Formula & System & Theory & Remark & Result \\
\hline
Al-substituting W at the [001] symmetric tilt Σ5 (210) grain boundary in CsCl-type NiAl & one solute atom per 0.73 nm² & DFT (PBEsol) & not checked against measurements & min E$_{seg}$ vs. substitutional solute in bulk NiAl (E$_{seg}$ < 0: segregation favored) -0.82 eV \\
Ni-site Mn at the commensurate NiAl(110)/TaN(0001) heterointerface, with TaN in the WC structure type and Ta-terminated & substituting on the most open Ni site, one solute atom per 1.51 nm², matched at 13:20 surface cells, rotated by 16.1°, TaN strained by 1.5% and -0.6% & r2SCAN meta-GGA & not checked against measurements; an idealized interface, with no sites tried inside the TaN & E$_{seg}$ relative to a substitutional site in bulk NiAl (negative if bound) -0.57 eV \\
Mn substituting for Ni at the coincidence interface of NiAl(110) with Si-terminated 3C-SiC(111) & substituting for Ni 1.2 Å from the interface plane, one solute atom per 1.16 nm², matched at 10:14 surface cells, rotated by 10.9°, SiC strained by 1.4% and -0.6% & r2SCAN meta-GGA & not checked against measurements; an idealized interface, with no sites tried inside the SiC & E$_{seg}$ relative to a substitutional site in bulk NiAl (negative if bound) -0.60 eV \\
substitutional Mn (for Ni) at the NiAl(110)‖BLG coincidence interface & one solute atom per 1.04 nm², matched at 9:20 surface cells, rotated by 30°, graphene strained by 0.8% and -1.2% & RPBE+D4 & not checked against measurements; an idealized interface, with no sites tried inside the graphene & min E$_{seg}$ vs. substitutional solute in bulk NiAl (E$_{seg}$ < 0: segregation favored) -0.29 eV \\